Calculations on the point defect N_In in ordered In0.125Ga0.875N (Cm, #8) (in equilibrium with the competing phases the host would decompose into) with r²SCAN with HSE06 band edges yield a defect formation energy at the valence band maximum (q = +2) of 4.09 eV, a defect formation energy at the valence band maximum (q = +1) of 4.71 eV and a defect formation energy at the valence band maximum (q = 0) of 6.61 eV.
With r²SCAN with HSE06 band edges, we obtain for the point defect Sr_Mg in Sr2MgWO6 (I4/m, #87) an emission bandwidth at room temperature for electron capture by a center of charge +1 of 0.77 eV.
Calculations on the point defect N_i in Y5ScN6 (C2/m, #12) (defect formation energy minimized over growth conditions) with r²SCAN with HSE06 band edges (remark: further charges may be stable) yield a defect formation enthalpy with the Fermi energy at midgap of 2.90 eV.
Calculations on the CuGa3P2Se2(001) surface (P-4m2, #115) (top layer half a layer of Cu, then Se, from the bulk band edges) with r2SCAN meta-GGA yield an ionization potential (IP) of 4.7 eV.
With r²SCAN+rVV10, we obtain for the Cs4Re6(CN)4S9(100) surface (P-1, #2) (top layer 2 N, then 2 Cs) a direction-averaged surface stress (tensile positive) of 0.1 N/m.
With r2SCAN meta-GGA, we obtain for the U2N2Se(0001) surface (P-3m1, #164) (top layer half a layer of Se, then U) a direction-averaged surface stress (tensile positive) of -0.6 N/m.
With r2SCAN meta-GGA, we obtain for a disordered solid solution of WMo (Mo fraction 0.75) (Im-3m, #229) a ΔH_f of 0.0 eV/atom.
With r²SCAN with HSE06 band edges, we obtain for the point defect F_O in Sr3Ga3SbSi2O14 (P321, #150) (Wyckoff 2d, x = 1/3, y = 2/3, z = 0.78) an unpaired-electron count n_unp at a net charge of +1 of 0.00, an unpaired-electron count n_unp at a net charge of 0 of 1 and an unpaired-electron count n_unp at a net charge of -1 of 0.00.